Calculations on the reaction Pt(acac)2(g) + 6/5 (CH3)2NNH2(g) → Pt(s) + 6/5 CH3NCH2(g) + 12/5 C2H2(g) + 6/5 HCN(g) + 4 CO(g) + 29/5 H2(g) (acac: acetylacetonate) with ωB97M-V with measured sublimation enthalpies (remark: this method missed its lab check) yield a reaction enthalpy at 298 K of 9.47 eV.
With r2SCAN+rVV10//rev-vdW-DF2, we obtain for the surface reaction AlClI$_{3}$* → AlI$_{3}$* + Cl* over η2-CuAl(001) (Al/Cu termination, b < c < a setting) (remark: the same calculation in rev-vdW-DF2 missed its lab check) an activation barrier from the adsorbed reactant of 0.03 eV.
Calculations on Ta-doped Σ9 (114)[1$\bar{1}$0] symmetric tilt grain boundary of fcc Cu (solute concentration at the boundary of 1 atom/1.08 nm²) with RPBE (remark: only its sign in r2SCAN was checked against measurements) yield a Rice-Wang change in the work of separation per solute atom (negative if embrittling) (solute left where the cleavage finds it) of 0.62 eV.
Calculations on the band of the rock of CH2 bonded to C and N (mixed with the rock of CH3 bonded to C; one mode per cell) at the reacting site after the step N-H* + Hf(NEtMe)4 → N-Hf(NEtMe)3* + HNEtMe on β-Si$_{3}$N$_{4}$(0001) functionalized with NH$_{2}$ at 6.0/nm² and NH at 6.0/nm² (simulation cell of 1.5 nm²) with r2SCAN+rVV10 (remark: not checked against measurements; the product may have lower forms) yield an infrared intensity (per cell, field normal to the surface) of 0.1 km/mol.